Task: estimate the HSE12s result for a Mg2Ni3In(11-20) slab (P63/mmc, No. 194) (t_film = 7.6 Å).
Answer: calculated VBM–CBM gap 0.00 eV

Task: estimate the MGGAC result for a TaRh2(0 0 1) slab (Cmcm, No. 63) (t_film = 9.7 Å).
Answer: E_vac − E_F 4.71 eV

Q: What does rVV10 give for VPt2S4Te2 (C2/m, No. 12)?
A: The calculated VBM–CBM gap is 0.00 eV.

Q: What does AM05 give for Zr2ZnN (R-3m)?
A: The mean density of states in a window of roughly ±0.4 eV centred on E_F is 0.504 states/eV per atom.

Task: estimate the HSE06 result for Ta3W (P4/mmm).
Answer: mean density of states in a window of roughly ±0.4 eV centred on E_F 0.879 states/eV per atom, G_VRH 70.70 GPa, E_VRH 192.2 GPa, Poisson's ratio from the Hill-averaged bulk and shear moduli 0.359, aggregate compressional wave velocity V_P 4.310 km s⁻¹ and S-wave velocity of the polycrystalline material 2.020 km s⁻¹

Task: estimate the GW (G0W0@r²SCAN) result for LiSbF6 (R-3).
Answer: calculated largest energy gap near the Fermi level 10.28 eV and calculated energy of the lowest unoccupied state relative to the highest occupied state 10.28 eV

Q: What does HSE12s give for In4Ga2P3As3 (P-4m2, No. 115)?
A: The calculated largest energy gap near the Fermi level is 1.120 eV and the calculated energy of the lowest unoccupied state relative to the highest occupied state is 1.120 eV.

Q: What does HSE06 give for a La5P4S(1 0 0) slab (I4/mmm, No. 139) (t_film = 8.4 Å) (remark: doubtful)?
A: The mean density of states in a window of roughly ±0.2 eV centred on E_F is 0.268 states/eV per atom.

Q: What does HSE06 give for the neutral point defect Ga_Sb (site 2 of 3) in Ga4AlAs2Sb3 (Cm, No. 8) (30-atom cell, chemical potentials of the pure elements) (remark: doubtful: it includes the strain energy of another functional's geometry)?
A: The defect formation enthalpy ΔH_f is 1.90 eV.

Q: What does TM give for the neutral point defect V_Fe in Sc4FeRh3 (I4/mmm, No. 139) (cell size N_atoms = 32)?
A: The mean density of states in a window of roughly ±0.4 eV centred on E_F is 0.433 states/eV per atom.

Q: What does PBEsol give for TiVIn (I4mm)?
A: The Poisson's ratio from the Hill-averaged bulk and shear moduli is 0.293, the aggregate compressional wave velocity V_P is 5.402 km s⁻¹, the S-wave velocity of the polycrystalline material is 2.923 km s⁻¹ and the Debye temperature from elastic constants is 380.0 K.

Q: What does HSEsol give for NbCoP (Pnma, No. 62)?
A: The calculated VBM–CBM gap is 0.00 eV.